DFT results

Task: estimate the ωB97M-V/SMD//B3LYP-D4 result for borosilicate glass B-O scission by H2PO4⁻ (aqueous, cluster model B(OH)F-OSi(OH)3) (3 further explicit waters, etchant at 1 mol/L, associative path) (remark: this method missed its lab check; no saddle was found, so a constrained structure stands in for it).
Answer: electronic energy of the B–O bond-forming first transition state with respect to the separated reactants -48.5 kJ/mol

Task: estimate the ωB97M-V/SMD//B3LYP-D4 result for aqueous acid attack by H3O⁺ on cluster-modeled AlSb (Al(OH)2(H2O)-SbH2) with hydrolytic Al-Sb bond rupture (3 further explicit waters, etchant at 1 mol/L, hydrolysis) (remark: this method missed its lab check; includes the metal's uptake of water; the metal may hold too few waters).
Answer: electronic energy of the first transition state relative to the separated reactants (Al-Sb breaks) -63.4 kJ/mol, electronic energy of the intermediate relative to the separated reactants (with the bond broken and no new group other than water on the metal) -108.9 kJ/mol, electronic energy of the hydrogen-transfer transition state (TS2) referenced to the infinitely separated reactants -86.0 kJ/mol and relative electronic energy of the product complex (separated reactants set to zero) -157.5 kJ/mol